Within DFT-PBE, YSc3O6 [R3] is found to have a lattice constant a of 5.473 Å, a lattice constant c of 14.48 Å, a density of 4.242 g/cm³, a mean distance to the nearest neighbour of 2.091 Å, a shortest distance from O to its first shell of neighbours of 2.063 Å and a longest distance from O to its first shell of neighbours of 2.378 Å.
CsKH2F4 [I422] (+1.6% biaxial strain in the (001) plane) was studied in DFT-PBEsol, where its volume equals 16.4 Å³/atom.
RuV3O8 [Cmmm] (-1% uniaxial strain parallel to [001]) was studied in DFT-PBE (remark: doubtful), where its volume equals 10.0 Å³/atom.
VSiC2 [Pm] (on the lattice of HfSiC2) was studied in DFT-PBEsol, where its theoretical band gap equals 0.00 eV.
A sheet of SnO2 was studied in DFT-PBE, where its mean in-plane Young's modulus of the sheet equals 116.5 N/m.
TiNbO4 [P2_1] was studied in DFT-PBE, where its density equals 4.844 g/cm³, its mean distance to the nearest neighbour equals 1.969 Å, its lattice constant a equals 3.688 Å, its lattice constant b equals 4.872 Å, its lattice constant c equals 7.866 Å and its β of the conventional cell equals 96.55 °.
Within DFT (LDA), Y3Al2 [P4_2/mnm] is found to have a volume of 24.2 Å³/atom.
inverse perovskite LiSrH3 [Pm-3m] was studied in DFT-PBEsol, where its bulk modulus equals 46 GPa.
Within DFT-PBEsol, ordered In0.125Ga0.625Sc0.25N [P-42m] is found to have a density of 5.512 g/cm³, a mean distance to the nearest neighbour of 1.989 Å, a lattice constant a of 4.627 Å, a lattice constant c of 9.364 Å and a mean distance from the Sc site to its 4 nearest neighbours of 2.065 Å.
Within HSE06@PBE, ordered Mg0.5Zn0.5O [R3m] (+0.8% (0001) biaxial strain) is found to have a theoretical band gap of 3.31 eV. In the lab, Mg0.5Zn0.5O (alloy) shows a band gap of 4.5 eV (film, metastable solid solution).
Hf3VO8 [Pmmm] was studied in DFT-PBE, where its magnetic moment equals 0.08 μB/atom.
A 2D sheet of PtSSe was studied in DFT (LDA), where its formation energy equals -0.39 eV/atom.
Within SevenNet-0 (machine-learned potential), MnFePtCo5 [Pmmm] (-1.2% uniaxial strain parallel to [001]) is found to have a volume of 11.6 Å³/atom.
L21 Ni2ZnGe was studied in DFT-PBEsol, where its volume equals 11.7 Å³/atom.
Within DFT-PBEsol, CuPt-ordered InGaSb2 [R3m] (remark: without LO-TO splitting) is found to have a highest zone-center phonon of 207 cm-1.
ordered Hf0.25Zr0.25Ti0.5O2 [Cmm2] (+1% uniaxial strain parallel to [100]) was studied in PET-MAD-S 1.6 (machine-learned potential) (remark: without LO-TO splitting), where its highest zone-center phonon equals 787 cm-1.